Computed values

BeHgTe₂ [Cm] | r²SCAN+rVV10 shifted to the HSE06 gap | long-wavelength limit of the optical refractive index n∞ 3.00 | ε_inf 9.02 | index of refraction n for 589 nm light 3.58 | Δn (long-wavelength limit) 0.148 | optical birefringence at 589 nm 0.294 | photon energy hν at the 1 per micron onset of direct absorption 1.77 eV
elpasolite AlNaRb₂F₆ | r²SCAN | energy offset between the first and second valence bands 0.00 eV
TiIn₂CsBr₆ [Cm] | r²SCAN+U+rVV10 | nearest-neighbour bond length d(Ti–Br) 2.45 Å | nearest-neighbour bond length d(In–Br) 3.05 Å | nearest-neighbour bond length d(Cs–Br) 3.74 Å
RuFe₄Zr₅ [P4/mmm] | r²SCAN | average volume per atom 16 Å³ per atom
Tc₂Am₅O₁₂ [C2/m] | r²SCAN | Fermi-level DOS including spin-orbit effects 0.60 per eV per atom
MoTi₈Si₂ [C2/m] | r²SCAN | reflectivity for light of wavelength 450 nm 52 % | reflectivity for light of wavelength 550 nm 53 % | reflectivity for light of wavelength 633 nm 55 % | reflectivity for light of wavelength 650 nm 55 %
Ga₂Mg₃Ca₂ [C2/m] | r²SCAN | Vzz(Ca) -0.79 ×10²¹ V/m² | calcium electric field gradient (EFG) asymmetry parameter 0.54 | Ca quadrupolar coupling magnitude 0.775 MHz | highest-frequency Ca NQR line 0.161 MHz | Vzz(Ga) 5.50 ×10²¹ V/m² | gallium electric field gradient (EFG) asymmetry parameter 0.30
MnNi4Sb [C2/m] | r²SCAN | stiffness matrix element C46 -5.5 GPa